First-principles data

[DFT (PBEsol)] CsCoCl₃ (cesium trichlorocobaltate(II)) (P6₃/mmc), Cu_{Co} defect, 16.7% Cu: lattice parameter a = 7.130 Å, cell length c = 5.791 Å, mean dopant-site bond length (CN = 6) = 2.431 Å, lattice volume change on a per-atom basis = 0.223 %
[r2SCAN meta-GGA] Zr8C5N3 (R-3m): lattice parameter a = 6.599 Å, cell length c = 16.16 Å
[DFT (PBEsol)] Ir₂Co₂NiAl₅, thin (110)-oriented layer, about 8 Å thick ({101} on the underlying tetragonal axes): lattice parameter a = 6.596 Å, b-axis lattice constant = 7.050 Å, mean distance to the closest neighbouring atom = 2.422 Å, thickness between the outermost atoms = 7.126 Å
[HSE06 hybrid DFT] BaLa₂SnO₆ (P2₁/c): lattice parameter a = 5.837 Å, b-axis lattice constant = 6.331 Å, cell length c = 10.51 Å, density = 6.434 g cm⁻³, mean distance to the closest neighbouring atom = 2.181 Å, cell angle beta (conventional cell) = 123.2 °
[r2SCAN meta-GGA] KTlO₂ (R3̄m), S_{O} defect, 1 in 26: lattice parameter a = 3.471 Å, cell length c = 18.47 Å, mean dopant-site bond length (CN = 3) = 2.581 Å, lattice volume change on a per-atom basis = 2.202 %
[r2SCAN meta-GGA] PtAl₄Ge (P4/mmm): lattice parameter a = 4.269 Å, cell length c = 5.857 Å, density = 5.843 g cm⁻³, mean distance to the closest neighbouring atom = 2.554 Å, shortest interatomic distance = 2.537 Å
[r2SCAN+D3(BJ)] Te₄O₉ (R3̄), Sb_{Te} defect (6-fold site), 1 in 8: lattice parameter a = 9.338 Å, cell length c = 14.33 Å, mean dopant-site bond length (CN = 6) = 1.978 Å, lattice volume change on a per-atom basis = -0.583 %
[r2SCAN meta-GGA] PdNiCuGa (I4̄m2), Sn_{Ga} defect, 1 in 8: lattice parameter a = 3.856 Å, cell length c = 6.876 Å, mean dopant-site bond length (CN = 12) = 2.680 Å, lattice volume change on a per-atom basis = 1.641 %